Calculated properties

BEEF-vdW gives tetragonal In3 Os1 (P4₂/mnm) a hole eff. mass (directional harmonic avg.) of 0.353 m₀, a Voigt–Reuss–Hill shear modulus of 51.02 GPa, an E_VRH of 127.9 GPa, an elastic modulus C11 of 152.1 GPa and an elastic modulus C12 of 58.38 GPa.